Calculated properties

crystal  symmetry  case  observed  functional  remark  result
ZrTiGe2  Pmmn  -  -  GGA-PBEsol  -  formation energy -0.6 eV atom⁻¹
Hg$_3$Sr$_3$As$_2$P  P-6  -  -  PBEsol+D3(BJ)  -  calculated band gap 0.0 eV
ordered In$_{0.75}$Ga$_{0.25}$Se  P3m1  biaxially strained by -1% in the (0001) plane  -  PET-OMat-S+D3(BJ) (machine-learned potential)  -  lowest zone-center optical phonon frequency (negative if imaginary) 17.49 1/cm
Nb$_3$LaSrLiO$_9$  P3m1  -  -  GGA-PBE  -  mean density of states in a window of roughly ±0.4 eV centred on E$_F$ 0.267 states/eV per atom
B$_4$P$_2$AsSb  Pmm2  +2% [001] uniaxial strain, lateral dimensions fixed  -  GGA-PBEsol  -  total energy per atom referenced to zero strain 4.569 meV per atom; uniaxial stress (+ tensile, − compressive) 5.488 GPa
Ga$_3$Mg$_3$K$_2$  R3m  sheared by +3.38% between the [11-20] and [1-100] axes  -  r²SCAN  -  mean density of states in a window of roughly ±0.2 eV centred on E$_F$ 0.279 states/eV per atom
Al$_2$BiLa$_3$O$_9$  P4/mmm  -  -  MACE-MPA-0 (machine-learned potential)  -  mean atomic volume 13 A^3/atom
TiSiN$_2$O  Cc  -0.5% [001] uniaxial strain  -  GGA-PBEsol  -  mean atomic volume 14 A^3/atom
NiCo2Ge2  P3m1  -  -  WC  -  calculated band gap 0.0 eV
ordered LiTa$_{0.5}$Nb$_{0.5}$O$_3$  R-3  biaxially strained by -3% in the (0001) plane  -  mBJ  -  calculated minimum direct band gap 4.070 eV
YHf2Ta  Pmm2  -  -  SCAN  -  mean density of states in a window of roughly ±0.2 eV centred on E$_F$ 0.882 states/eV per atom
ordered In$_{0.5}$Ga$_{0.5}$S  -  two-dimensional (2D) nanosheet, lattice parameters set to InGaSe$_2$ values  -  PBE0@PBE  -  calculated minimum direct band gap 2.647 eV
Ni$_3$CoSi$_8$  Pm-3m  biaxially strained by +0.8% in the (110) plane  -  GGA-PBEsol  -  total energy per atom referenced to zero strain 1.560 meV per atom; ⟨σ$_∥$⟩ (tension positive) 2.511 GPa
Co$_2$NF  P-4m2  -  -  PET-MAD-S 1.6 (machine-learned potential)  without LO-TO splitting  highest-frequency Γ mode without LO–TO splitting 798 1/cm
AlScLa$_2$O$_6$  R-3  -0.5% [1-100] uniaxial strain  -  PET-OMat-S (machine-learned potential)  -  total energy per atom referenced to zero strain -1.259 meV per atom; uniaxial stress (+ tensile, − compressive) 0.361 GPa
wurtzite gallium mononitride  -  biaxially strained by -2% in the (0001) plane  -  GFN1-xTB (tight binding)  -  lowest zone-center optical phonon frequency (negative if imaginary) 98.08 1/cm
GeSi$_2$N$_4$  P2$_1$/m  biaxially strained by -0.5% in the (010) plane  -  GGA-PBEsol  -  orientationally averaged effective hole mass (harmonic average) 1.091 mₑ
L10 GaTi  P4/mmm  +2.4% biaxial strain in (001), no Poisson relaxation  -  SevenNet-0 (machine-learned potential)  -  lowest zone-center optical phonon frequency (negative if imaginary) 147.2 1/cm
SnGeSi  P3m1  -  -  r²SCAN  -  mean density of states in a window of roughly ±0.2 eV centred on E$_F$ 0.020 states/eV per atom
Ag5CuSn6  P-3m1  -0.5% biaxial strain in the (0001) plane  -  vdW-DF-cx  -  mean density of states in a window of roughly ±0.4 eV centred on E$_F$ 0.356 states/eV per atom; ⟨σ$_∥$⟩ (tension positive) -0.613 GPa
rock-salt aluminium arsenide  Fm-3m  -  AlAs (F-43m): longitudinal speed of sound = 5.7 km/s (approximate, derived from GaAs/AlAs superlattice line frequencies with elastic model, along growth axis, Raman folded acoustic phonons); AlAs (cubic, F-43m): Debye temperature = 417 K (300 K)  GFN1-xTB (tight binding)  -  polycrystalline longitudinal sound velocity 5.179 km s⁻¹; polycrystalline shear wave velocity 2.615 km s⁻¹; elastic-constant Debye temperature T$_D$ 342.4 K
ordered Ge$_{0.5}$Si$_{0.5}$O$_2$  Cmmm  biaxially strained by +1.6% in the (001) plane  -  GGA-PBEsol  -  total energy per atom referenced to zero strain 5.317 meV per atom; ⟨σ$_∥$⟩ (tension positive) 6.407 GPa
GaAl$_2$As$_3$  I-4m2  -  -  HSE06@PBE  -  calculated band gap 2.0 eV
SnPdCu$_2$  Fm-3m  -  -  PET-OMat-S (machine-learned potential)  -  mean atomic volume 15 A^3/atom
Zr$_5$C$_2$N$_3$  C2/m  +0.75% [100] uniaxial strain  -  r²SCAN  -  mean atomic volume 13 A^3/atom
NiH$_2$O$_2$  -  two-dimensional (2D) nanosheet  -  r²SCAN  -  calculated band gap 1.9 eV
Au$_7$GdCs$_2$  Cmcm  -  -  PBE+U  -  mean atomic volume 28 A^3/atom
Ti$_2$N$_2$O  Cmc2$_1$  biaxially strained by +1.5% in the (010) plane  -  GGA-PBE  -  electron band mass 1.01 mₑ
ordered Ga$_{0.5}$Al$_{0.5}$As$_{0.5}$Sb$_{0.5}$  Pmm2  -  -  GGA-PBE  -  formation energy -0.3 eV atom⁻¹
zinc-blende TiC  F-43m  -  TiC (Fm-3m): shear modulus = 186 GPa (single crystal, 298 K, carbon-deficient, C/Ti 0.91), Poisson's ratio = 0.188 (298 K); TiC (cubic, Fm-3m): Young's modulus = 460 GPa  SevenNet-0 (machine-learned potential)  -  Hill shear modulus 10.39 GPa; polycrystalline Young's modulus (Hill) 30.52 GPa; single-crystal elastic constant C11 192.4 GPa; single-crystal elastic constant C12 150.9 GPa; single-crystal elastic constant C44 6.27 GPa; Hill-averaged Poisson ratio 0.469
PbH$_2$GeO$_4$  I-42d  at 6 GPa  -  GLLB-SC  -  calculated band gap 6.2 eV
rock-salt indium mononitride  -  -  -  GFN1-xTB (tight binding)  -  Hill shear modulus 73.04 GPa; polycrystalline Young's modulus (Hill) 183.7 GPa; single-crystal elastic constant C11 292.4 GPa; single-crystal elastic constant C12 42.86 GPa; single-crystal elastic constant C44 50.25 GPa